crystal & case & functional & remark & lower limit of log10 of the uptake-rate selectivity for bare SiGe over SiO$_2$ at 400 °C & lower limit of log10 of the uptake-rate selectivity for bare SiGe over SiO$_2$ at 500 °C & lower limit of log10 of the uptake-rate selectivity for bare SiGe over SiO$_2$ at 600 °C & log10 relative uptake rate on bare SiGe vs. SiO$_2$ at 400 °C (upper limit) & log10 relative uptake rate on bare SiGe vs. SiO$_2$ at 500 °C (upper limit) & log10 relative uptake rate on bare SiGe vs. SiO$_2$ at 600 °C (upper limit) \\
\hline
bare Si0.5Ge0.5(100), with buckled dimers (p(2×2)) versus amorphous SiO2 with 4.1 OH per nm² & initial uptake of AsH3 with no inhibitor, partial pressure of the precursor: 10 Pa & transition-state theory on optB88-vdW//r2SCAN+rVV10 (no better than guessing on published processes) & r2SCAN+rVV10 missed its lab check on sticking probabilities; first steps on ideal surfaces, not a film's selectivity; one patch of a glass that a learned potential made; the limits are for a further step that takes 1 s or no time; the slab has a lower form; this approach missed its lab check on selectivity; uptake on bare SiGe may be too low & 11.5 & 8.3 & 5.9 & 17.9 & 15.7 & 13.9 \\